Calculations on NaSn₅ in Pmmm, orthorhombic with r²SCAN yield a minimum eigenvalue of the electron-phonon resistivity tensor ρ_e-ph at 300 K of 11.78 uOhm cm, a ρ_max/ρ_min over crystal directions of 2.94, a ρ_ph(77 K) from Ziman's formula with r2SCAN of 4.41 uOhm cm, a r2SCAN phonon-limited TCR at 300 K of 0.341 % per K, a r2SCAN Drude scattering time τ at 300 K of 5.3 fs and a r2SCAN plasma frequency of 6.80 eV. Calculations on KCuP in P-6m2, hexagonal with PBEsol yield a minimum eigenvalue of the electron-phonon resistivity tensor ρ_e-ph at 300 K of 21.19 uOhm cm, a ρ_max/ρ_min over crystal directions of 43.91, a resistivity due to phonon scattering at 77 K, calculated with Ziman's formula of 5.35 uOhm cm, a relative temperature coefficient of the electron-phonon resistivity, d(ln ρ)/dT, at 300 K of 0.36 % per K, a Drude relaxation time at 300 K of 7.4 fs and a Drude plasma frequency ω_p from PBEsol of 4.59 eV. Calculations on Hf₂BTe MAX phase with PBEsol yield a minimum eigenvalue of the electron-phonon resistivity tensor ρ_e-ph at 300 K of 26.77 uOhm cm, a ρ_max/ρ_min over crystal directions of 1.08, a resistivity due to phonon scattering at 77 K, calculated with Ziman's formula of 4.05 uOhm cm, a relative temperature coefficient of the electron-phonon resistivity, d(ln ρ)/dT, at 300 K of 0.40 % per K, a Drude relaxation time at 300 K of 9.9 fs and a Drude plasma frequency ω_p from PBEsol of 4.24 eV. Calculations on SrAuSi in P-6m2, hexagonal with r²SCAN yield a minimum eigenvalue of the electron-phonon resistivity tensor ρ_e-ph at 300 K of 16.49 uOhm cm, a ρ_max/ρ_min over crystal directions of 5.86, a ρ_ph(77 K) from Ziman's formula with r2SCAN of 3.69 uOhm cm, a r2SCAN phonon-limited TCR at 300 K of 0.364 % per K, a r2SCAN Drude scattering time τ at 300 K of 8.5 fs and a r2SCAN plasma frequency of 5.01 eV.